Au2PdIn (space group I4/mmm, tetragonal) / DFT-HSE06 (remark: without LO-TO splitting) / highest phonon wavenumber at q = 0 (without LO–TO splitting) 142 cm^-1
Ni3AuZn (space group C2/c, monoclinic) / PET-OMat-S (machine-learned potential) (remark: without LO-TO splitting) / highest phonon wavenumber at q = 0 (without LO–TO splitting) 247 cm^-1
LiVIrAl (space group F-43m, cubic) / DFT-PBEsol (remark: without LO-TO splitting) / highest phonon wavenumber at q = 0 (without LO–TO splitting) 481 cm^-1
CsInSe (space group P4/nmm, tetragonal) / DFT-PBEsol (remark: without LO-TO splitting) / highest phonon wavenumber at q = 0 (without LO–TO splitting) 105 cm^-1